First-principles data

A Ti-for-Hf substitution (site 2 of 2) in Hf<sub>4</sub>ZnGeC<sub>2</sub> (P-6m2) (1 in 16) was studied in PBEsol, where its density of states within about 0.4 eV of the Fermi level equals 0.439 states/eV per atom.
RbMnVBr<sub>6</sub> (P312) was studied in PBEsol, where its net moment equals 0.78 μB per atom.
A neutral vanadium antisite on the Cr site (next to 1 Cr and 7 V) in V<sub>13</sub>Cr<sub>3</sub> (Amm2) (32-atom cell) was studied in r²SCAN, where its mean outward shift of the defect site's first shell of neighbours equals 0.036 Å and its largest shift of a host atom equals 0.050 Å.
Within HSE06, a neutral In-site vacancy in ZrAg<sub>2</sub>In (Fm-3m) (32-atom cell, from the pure elements) (remark: doubtful: it includes the strain energy of another functional's geometry) is found to have a defect formation energy of 1.93 eV.
Within N12-SX, the (11-20) surface of CsSnSbBr6 (P312) (11.2 Å film) is found to have a theoretical smallest direct gap of 3.124 eV.
Within revTPSS, CaPbTeS (P4/mmm) is found to have a volume of 29.6 Å³ per atom.
A neutral Nb antisite on the Co site (site 4 of 4) in Mg<sub>3</sub>NbCo<sub>8</sub> (P3m1) (36-atom cell) was studied in r²SCAN+rVV10, where its density of states within about 0.4 eV of the Fermi level equals 0.789 states/eV per atom, its spin polarisation near the Fermi level equals -48.32 %, its net spin moment of the cell equals 34.2 μB and its largest spin moment on one atom equals 1.836 μB.
BeCd<sub>4</sub>S<sub>2</sub>Te<sub>3</sub> (Cm) was studied in PET-OMat-S (machine-learned potential), where its volume equals 29.3 Å³ per atom.
Cu substituting for Ge (site 2 of 3) in CaGeO3 wollastonite (P-1) (1 in 6) was studied in HSE06, where its lattice constant a equals 7.338 Å, its lattice constant b equals 7.584 Å, its lattice constant c equals 8.171 Å, its mean distance from the doped site to its 4 nearest neighbours equals 1.808 Å and its change in volume per atom equals 0.546 %.
A film with its surfaces parallel to the (110) planes of Y<sub>5</sub>RuCu<sub>4</sub> (about 7 Å thick) was studied in HSE06, where its theoretical band gap equals 0.00 eV.
Within LDA, the (10-10) face of MoNi<sub>5</sub> (P-62m) (7.5 Å film) is found to have a work function of 4.99 eV.
Within r²SCAN+SOC, the (100) surface of Ta5Au (Cmmm) (6.9 Å film) is found to have a density of states within about 0.2 eV of the Fermi level of 1.016 states/eV per atom.